compound  space group  case  functional  result
Ca5MgP4  P21/m  -  a learned potential, harmonic, on a structure that the potential relaxed and DFT didn't  lowest Γ-point optical phonon frequency from a machine-learned potential (negative if imaginary) 71 cm⁻¹; MLIP highest zone-center phonon frequency without the non-analytical correction 369 cm⁻¹; phonon ω$_{min}$ over cell-doubling q (ML potential, < 0 if imaginary) 34 cm⁻¹; largest imaginary phonon frequency from a machine-learning potential (given as negative, 0 if none) 0 cm⁻¹; MLIP maximum phonon frequency 402 cm⁻¹; average phonon frequency from a machine-learning interatomic potential 205 cm⁻¹
HfCoGe  P-62m  -  a learned potential, harmonic, on a structure that the potential relaxed and DFT didn't  lowest Γ-point optical phonon frequency from a machine-learned potential (negative if imaginary) 53 cm⁻¹; MLIP highest zone-center phonon frequency without the non-analytical correction 275 cm⁻¹; phonon ω$_{min}$ over cell-doubling q (ML potential, < 0 if imaginary) 43 cm⁻¹; largest imaginary phonon frequency from a machine-learning potential (given as negative, 0 if none) 0 cm⁻¹; MLIP maximum phonon frequency 284 cm⁻¹; average phonon frequency from a machine-learning interatomic potential 173 cm⁻¹
Li$_{2}$Ta$_{8}$Au$_{3}$H$_{7}$  No. 119  element: H  a learned potential, harmonic, on a structure that the potential relaxed and DFT didn't  lowest Γ-point optical phonon frequency from a machine-learned potential (negative if imaginary) 28 cm⁻¹; MLIP highest zone-center phonon frequency without the non-analytical correction 1468 cm⁻¹; phonon ω$_{min}$ over cell-doubling q (ML potential, < 0 if imaginary) -28 cm⁻¹; largest imaginary phonon frequency from a machine-learning potential (given as negative, 0 if none) -28 cm⁻¹; MLIP maximum phonon frequency 1511 cm⁻¹
LiLa$_{2}$PO$_{6}$  No. 5  -  a learned potential, harmonic, on a structure that the potential relaxed and DFT didn't  lowest Γ-point optical phonon frequency from a machine-learned potential (negative if imaginary) 66 cm⁻¹; MLIP highest zone-center phonon frequency without the non-analytical correction 1086 cm⁻¹; phonon ω$_{min}$ over cell-doubling q (ML potential, < 0 if imaginary) 33 cm⁻¹; largest imaginary phonon frequency from a machine-learning potential (given as negative, 0 if none) 0 cm⁻¹; MLIP maximum phonon frequency 1152 cm⁻¹; average phonon frequency from a machine-learning interatomic potential 421 cm⁻¹